Simulation summary

formula  symmetry  system  method  remark  result
isolated neutral Ti–Hg diatomic system  -  lowest-lying state found, central collision (b = 0), energy in the centre-of-mass frame  scalar-relativistic r2SCAN  not checked against measurements; r2SCAN's free Ti atom has a configuration that isn't the lowest in CCSD(T)  classical turning point at 1 eV 2.181 Å; classical turning point at 3 eV 1.986 Å; classical turning point at 10 eV 1.708 Å; classical turning point at 30 eV 1.428 Å; classical turning point at 100 eV 1.124 Å
HfF4(100)  -  reaction HfBr* + F* + SiBr4(g) → HfBr2* + SiFBr3(g) at a top Hf atom (originally bonded to 6 F), surface area of 1.52 nm² per cell  HSE06-D3(BJ)//r2SCAN+rVV10  not checked against measurements; a state may be metastable  reaction energy ΔE for taking up the ligand -0.14 eV
gaseous MoOBr  -  10 Pa in 100 Pa of N2  unimolecular rate theory on CCSD(T)//PBE0-D3(BJ)  the same calculation in ωB97M-V missed its lab check on main-group rates  log10 of the upper limit to the total single-step unimolecular decomposition rate in s⁻¹ at 100 °C -46.3; log10 of the upper limit to the total single-step unimolecular decomposition rate in s⁻¹ at 200 °C -34.5; log10 of the upper limit to the total single-step unimolecular decomposition rate in s⁻¹ at 300 °C -26.9; log10 of the upper limit to the total single-step unimolecular decomposition rate in s⁻¹ at 400 °C -21.5
α-aluminium oxide  -  substitutional Ir on the Al site, spin-polarized, total moment 2 μB at charge state -2 and 1 μB at charge state -3  HSE06  one charge is never the lowest (negative U); the spin is unsure; such energies were too low in their lab check  vertical photoionisation energy for electron release from charge state -3 3.61 eV; classical (Franck-Condon) emission energy for radiative hole capture at charge -3 4.50 eV
molybdenum oxide tetrafluoride (MoOF4)  P2_1/c, monoclinic  -  r2SCAN+rVV10//rev-vdW-DF2  not checked against measurements; has imaginary modes  ΔEf (from solid Mo and O₂ gas and F₂ gas) -2.63 eV per atom
diffusion of the Si self-interstitial in bulk fluorite NiSi2  -  -  r2SCAN  not checked against measurements; the defect's lowest form includes an antisite, and might come apart  migration energy 1.14 eV
the reaction CH3C* → CH2C* + H* on Al/Rh-terminated RhAl(110)  -  -  optB88-vdW//rev-vdW-DF2  the same calculation in rev-vdW-DF2 missed its lab check  activation energy from the adsorbed reactant 0.64 eV
aqueous cleavage of the Al-O bond of Al(OH)2(H2O)-OSi(OH)3 (a cluster model of a silicate of Al) by NH2OH (by its O)  -  explicit solvation by 3 further H2O, 1 mol dm⁻³ etchant, mechanism in which the metal first coordinates the new ligand  r2SCAN-D4/SMD//B3LYP-D4  this method missed its lab check; the change with temperature is unreliable; the metal has fewer neighbors than in many solids, so may react far more easily than its film; the metal may hold too few waters; ωB97M-V's barriers on metals are below measured ones; forms with a further bridge, which can be much lower, were left out  log10 k (Eyring, per bond, k in s⁻¹, 80 °C, 1 M etchant) 5.9
isolated neutral F–Tc diatomic system  -  lowest state found, V(r)/(Z_1Z_2e²/4πε_0r)  scalar-relativistic r2SCAN  not checked against measurements  Coulomb screening factor for atoms 0.2 Å apart 0.264; Coulomb screening factor for atoms 0.25 Å apart 0.206; Coulomb screening factor for atoms 0.3 Å apart 0.161; Coulomb screening factor for atoms 0.35 Å apart 0.128; Coulomb screening factor for atoms 0.4 Å apart 0.103; Coulomb screening factor for atoms 0.45 Å apart 0.0848
α-quartz SiO2  P3221  vacancy of O next to interstitial H, charge -1, C1 symmetry, atom: the defect's H, with 1 Si as neighbours  r2SCAN  -  Einstein frequency along the stiffest axis (all other atoms fixed) 1954 1/cm; ν̃_E (intermediate-stiffness axis, all other atoms fixed) 1025 1/cm; ν̃_E (softest axis, all other atoms fixed) 1010 1/cm
decomposition of adsorbed cyclo[CH(SiI2)CHCHCHCH] to adsorbed cyclo[CH(SiI)CHCHCHCH] and adsorbed I on Si-terminated tetragonal MoSi2(112)  -  -  optB88-vdW//rev-vdW-DF2  the same calculation in rev-vdW-DF2 missed its lab check; the surface itself rearranges  activation energy from the adsorbed reactant 0.46 eV
amorphous gallium zinc oxide with an atomic Ga:Zn ratio of 2:1  -  Zn atom (bonded to 4 O; 2.76 Å from the defect) at interstitial H (charge -1; as H on metal; nearest metals Zn at 1.6 Å, Zn at 1.7 Å, Zn at 2.4 Å, Zn at 2.8 Å and Ga at 3.5 Å)  r2SCAN  not checked against measurements; a learned potential made the glass; usually not the lowest form at this charge; includes a lasting rearrangement of the glass; without the cell's charged background, about 0.2 eV higher per unit of positive charge; with the core hole its sign may differ  Zn 1s binding energy shift in the initial-state approximation, relative to the Zn mean in the pristine film 0.26 eV; Zn 1s BE shift (initial state only, same atom, defective minus pristine) 0.33 eV
cation-codoped polar orthorhombic ZrO2 containing Ga (6.25% of cation sites) and Ta (6.25% of cation sites)  -  fully relaxed Zr28Ga2Ta2O64 supercell, one special quasi-random structure  r2SCAN+rVV10  -  mean static dielectric constant at fixed strain 26.0; low-frequency dielectric constant along [100], the long axis, at constant strain 21.0; static relative permittivity εr along the b axis at constant strain 28.1; polar-axis (c) static dielectric constant, strain-clamped 29.0
HCl-mediated Ga–Sb bond scission in the GaSb model cluster Ga(OH)2(H2O)-SbH2 in water  -  3 additional explicit water molecules, 1 M preassociated etchant, incoming ligand binds to the metal first  LC-ωPBE-D3(BJ)/SMD//B3LYP-D4  this method missed its lab check; includes the metal's uptake of water; the metal may hold too few waters  free energy of the product complex with respect to the isolated reactants at 25 °C -34.9 kJ mol⁻¹
gas-phase reaction CH3CH2C(O)CHCHCCH → CHCCHCHCO + C2H5  -  -  optB88-vdW//PBE0-D3(BJ)  -  reaction enthalpy ΔrH at T = 298 K 290.4 kJ mol⁻¹
reaction in water in which H2O2 oxidizes the Si–H bond of Si(SiH3)F2–H (a molecular model of silicon)  -  3 more waters included explicitly, 1 mol dm⁻³ etchant, oxidation proceeds stepwise  ωB97M-V/C-PCM//B3LYP-D4  this method missed its lab check; probably too high, as this functional overestimates saddles with a long O-O bond  ΔG(TS2) vs. separated reactants (O–H formation, Si–H and O–O scission, H transfer, 25 °C) 104.0 kJ mol⁻¹